Computed values

| Compound | System | Theory | Remark | Result |
|---|---|---|---|---|
| a-Hf$_{0.1818}$Si$_{0.1818}$N$_{0.1818}$O$_{0.4545}$ | electrons trapped by the film itself | HSE06 | this method missed its lab check in oxides; a learned potential made the glass; only 2 of 6 sites gave a value | std. dev. over sites, vertical level vs. VBM, -1 → -2 0.42 eV |
| a-In$_{0.1429}$Ga$_{0.1429}$Zn$_{0.1429}$O$_{0.5714}$ | Ir$_\text{Ga}$ | HSE06 | this method missed its lab check; a learned potential made the glass; often inside a band | std. dev. over sites, vertical level vs. VBM, +1 → 0 0.07 eV |
| a-N$_{0.5714}$Si$_{0.4286}$ | Cl$_\text{N}$ | HSE06 | this method missed its lab check in oxides; a learned potential made the glass | std. dev. over sites, vertical level vs. VBM, +1 → 0 0.84 eV |